Calculated properties

Task: estimate the HSE06 ΔSCF on r²SCAN+rVV10 geometries result for a surface Mg atom (bonded to 4 O, and to 2 F of the adsorbate; level with the adsorbate-free surface's top heavy atom) beside the adsorbed product of the step WF6 → WF5* + F* on clean MgO(100) (coverage = 0.71/nm2) (remark: its lab check passed, but had no case like this; its calibration, in a metal, may not carry over; the product may have lower forms).
Answer: E$_{B}$(Mg 2p3/2) (adsorbate-free surface E$_{vac}$ = 0, calibrated to one experimental line) 53.85 eV